[LAK on r²SCAN geometries] crystalline InGaZnO4 (R3m) at a substitutional La doping level of 1.4×10²¹/cm³ (Zn-site fraction 11.1%), crystal with Ga and Zn in separate layers, periodic array of neutral dopants, at the undoped r2SCAN lattice, no spin-orbit coupling (remark: the same calculation in HSE06 missed its lab check): calculated E_g(doped) − E_g(undoped), taken between host-like band edges = 0.239 eV
[LAK on r²SCAN geometries] germanium-doped anatase TiO2 (I41/amd), 3.12% Ti-site substitution, 9.1×10²⁰ cm⁻³, periodic array of neutral dopants, at the undoped r2SCAN lattice, no spin-orbit coupling (remark: the same calculation in HSE06 missed its lab check): calculated E_g(doped) − E_g(undoped), taken between host-like band edges = 0.035 eV
[TASK on r²SCAN geometries] InGaZnO4 (R3m) with V on 11.1% of the In sites (1.4×10²¹ cm⁻³), crystal with Ga and Zn in separate layers, periodic array of neutral dopants, at the undoped r2SCAN lattice, site symmetry m, no spin-orbit coupling (remark: not checked against measurements; another form is close in energy, and other methods may prefer it; the relaxation didn't fully converge; other states lie between the host-like edges): calculated E_g(doped) − E_g(undoped), taken between host-like band edges = 0.113 eV
[TASK on r²SCAN+rVV10 geometries] selenium-doped 2H-MoTe2 (P63/mmc) at a doping level of 5.4×10²⁰ atoms/cm³ (2.08% Te-site substitution), bulk layered crystal, periodic array of neutral dopants, at the undoped r2SCAN+rVV10 lattice, no spin-orbit coupling (remark: the same calculation in HSE06 missed its lab check): calculated E_g(doped) − E_g(undoped), taken between host-like band edges = 0.001 eV
[LAK on r²SCAN+rVV10 geometries] 2H-MoS2 (P63/mmc) with Sb on 6.25% of the S sites (2.3×10²¹ cm⁻³), bulk layered crystal, periodic array of neutral dopants, at the undoped r2SCAN+rVV10 lattice, no spin-orbit coupling (remark: not checked against measurements; its carriers are neither clearly free nor bound): calculated E_g(doped) − E_g(undoped), taken between host-like band edges = -0.188 eV
[TASK on r²SCAN geometries] P6₃mc phase of GaN with 1.39% of its gallium atoms replaced by zirconium (6.1×10²⁰ cm⁻³), periodic array of neutral dopants, at the undoped r2SCAN lattice, no spin-orbit coupling (remark: the same calculation in HSE06 missed its lab check): calculated E_g(doped) − E_g(undoped), taken between host-like band edges = 0.032 eV
[DFT (r2SCAN)] InAlP2:Zn (P-4m2, [Zn] = 3.4×10²⁰ cm⁻³, 3.12% of In sites), ordered alloy, periodic array of neutral dopants, at the undoped r2SCAN lattice, no spin-orbit coupling (remark: the same calculation in HSE06 missed its lab check): calculated E_g(doped) − E_g(undoped), taken between host-like band edges = -0.013 eV
[LAK on r²SCAN geometries] GaAs (F-43m) with Ca replacing 3.12% of the Ga atoms (6.9×10²⁰ cm⁻³), periodic array of neutral dopants, at the undoped r2SCAN lattice, no spin-orbit coupling (remark: the same calculation in HSE06 missed its lab check): calculated E_g(doped) − E_g(undoped), taken between host-like band edges = -0.036 eV
[LAK on r²SCAN geometries] β-Ga2O3 (C2/m) with Se on 1.11% of the O sites (6.3×10²⁰ cm⁻³), periodic array of neutral dopants, site beside 3 Ga (1 of them tetrahedral), at the undoped r2SCAN lattice, no spin-orbit coupling (remark: the same calculation in HSE06 missed its lab check; other states lie between the host-like edges): calculated E_g(doped) − E_g(undoped), taken between host-like band edges = 0.118 eV
[DFT (r2SCAN)] BAs (F-43m) at 3.12% C occupancy of the B site (1.1×10²¹ C atoms per cm³), periodic array of neutral dopants, at the undoped r2SCAN lattice, no spin-orbit coupling (remark: the same calculation in HSE06 missed its lab check): calculated E_g(doped) − E_g(undoped), taken between host-like band edges = -0.052 eV
[TASK on r²SCAN geometries] GaP (F-43m) at 6.25% Zn occupancy of the Ga site (1.5×10²¹ Zn atoms per cm³), periodic array of neutral dopants, at the undoped r2SCAN lattice, no spin-orbit coupling (remark: the same calculation in HSE06 missed its lab check): calculated E_g(doped) − E_g(undoped), taken between host-like band edges = -0.034 eV
[LAK on r²SCAN geometries] Si3Ge (P-4m2) containing 1.5×10²¹ Pb atoms/cm³ in place of 12.5% of the Ge atoms, ordered alloy, periodic array of neutral dopants, at the undoped r2SCAN lattice, no spin-orbit coupling (remark: the same calculation in HSE06 missed its lab check): calculated E_g(doped) − E_g(undoped), taken between host-like band edges = -0.235 eV
[LAK on r²SCAN geometries] Zn2SnO4 (P4122) with Sb replacing 12.5% of the Sn atoms, i.e. 1.5×10²¹ Sb atoms per cm³, periodic array of neutral dopants, at the undoped r2SCAN lattice, no spin-orbit coupling (remark: the same calculation in HSE06 missed its lab check): calculated E_g(doped) − E_g(undoped), taken between host-like band edges = -0.097 eV
[LAK on r²SCAN geometries] InP (F-43m) with As replacing 3.12% of the P atoms (6.1×10²⁰ cm⁻³), periodic array of neutral dopants, at the undoped r2SCAN+rVV10 lattice, no spin-orbit coupling (remark: the same calculation in HSE06 missed its lab check): calculated E_g(doped) − E_g(undoped), taken between host-like band edges = -0.017 eV
[TASK on r²SCAN geometries] 3C-SiC (F-43m) with O on 3.12% of the C sites (1.5×10²¹ cm⁻³), periodic array of neutral dopants, at the undoped r2SCAN lattice, site symmetry 3m, no spin-orbit coupling (remark: the same calculation in HSE06 missed its lab check; another form is close in energy, and other methods may prefer it): calculated E_g(doped) − E_g(undoped), taken between host-like band edges = -0.034 eV
[LAK on r²SCAN geometries] InSb (F-43m) with Al replacing 3.12% of the In atoms (4.5×10²⁰ cm⁻³), periodic array of neutral dopants, at the undoped r2SCAN+rVV10 lattice, no spin-orbit coupling (remark: the same calculation in HSE06 missed its lab check): calculated E_g(doped) − E_g(undoped), taken between host-like band edges = 0.020 eV
[DFT (r2SCAN)] c-SrTiO3:Sn (Pm-3m) with Sn_Ti on 12.5% of Ti sites, 2.1×10²¹ cm⁻³, periodic array of neutral dopants, at the undoped r2SCAN lattice, no spin-orbit coupling (remark: the same calculation in HSE06 missed its lab check; forms that distort the whole host were lower): calculated E_g(doped) − E_g(undoped), taken between host-like band edges = 0.117 eV
[r²SCAN on r²SCAN+rVV10 geometries] 2H-WS2 (P63/mmc) with Sb on 1% of the S sites (3.7×10²⁰ cm⁻³), bulk layered crystal, periodic array of neutral dopants, at the undoped r2SCAN+rVV10 lattice, no spin-orbit coupling (remark: the same calculation in HSE06 missed its lab check): calculated E_g(doped) − E_g(undoped), taken between host-like band edges = -0.037 eV
[DFT (r2SCAN)] wurtzite-phase CdSe (P6_3mc) with an Al concentration of 4.9×10²⁰ cm⁻³ (2.78% of the Cd sites), periodic array of neutral dopants, at the undoped r2SCAN+rVV10 lattice, no spin-orbit coupling (remark: the same calculation in HSE06 missed its lab check): calculated E_g(doped) − E_g(undoped), taken between host-like band edges = -0.023 eV
[LAK on r²SCAN+rVV10 geometries] 2H-MoS2 (P63/mmc) with Os on 4.17% of the Mo sites (7.7×10²⁰ cm⁻³), bulk layered crystal, periodic array of neutral dopants, at the undoped r2SCAN+rVV10 lattice, site symmetry mm2, no spin-orbit coupling (remark: not checked against measurements; other states lie between the host-like edges): calculated E_g(doped) − E_g(undoped), taken between host-like band edges = 0.055 eV
[LAK on r²SCAN+rVV10 geometries] 2H-MoSe2 (P63/mmc) with Sb on 1% of the Se sites (3.2×10²⁰ cm⁻³), bulk layered crystal, periodic array of neutral dopants, at the undoped r2SCAN+rVV10 lattice, no spin-orbit coupling (remark: the same calculation in HSE06 missed its lab check): calculated E_g(doped) − E_g(undoped), taken between host-like band edges = -0.032 eV
[DFT (r2SCAN)] Mo_Mg-doped MgZnO2 (Pmc2_1, 3.12% of Mg sites, 6.6×10^20 cm^-3), ordered alloy, periodic array of neutral dopants, at the undoped r2SCAN lattice, site symmetry 1, no spin-orbit coupling (remark: the same calculation in HSE06 missed its lab check; another form is close in energy, and other methods may prefer it): calculated E_g(doped) − E_g(undoped), taken between host-like band edges = -0.087 eV
[DFT (r2SCAN)] SiGe (F-43m) with Be on 1.56% of the Ge sites (3.7×10²⁰ cm⁻³), ordered alloy, periodic array of neutral dopants, at the undoped r2SCAN lattice, no spin-orbit coupling (remark: the same calculation in HSE06 missed its lab check): calculated E_g(doped) − E_g(undoped), taken between host-like band edges = -0.065 eV
[LAK on r²SCAN geometries] InAs (F-43m) with Ca replacing 3.12% of the In atoms (5.6×10²⁰ cm⁻³), periodic array of neutral dopants, at the undoped r2SCAN+rVV10 lattice, no spin-orbit coupling (remark: the same calculation in HSE06 missed its lab check): calculated E_g(doped) − E_g(undoped), taken between host-like band edges = 0.086 eV